Computed values

compound	symmetry	case	method	ionization potential [eV]
BiF5	I4/m	(100) surface, ending in F over F, from the bulk band edges	r²SCAN+rVV10	11.03